Simulation summary

TiMoN (P3m1) by PET-OMat-S (machine-learned potential) → elastic constant C44 70.56 GPa, Poisson's ratio (Hill average) 0.300, longitudinal speed of sound in a polycrystal 7.130 km/s, transverse speed of sound in a polycrystal 3.808 km/s, elastic Debye temperature 548.7 K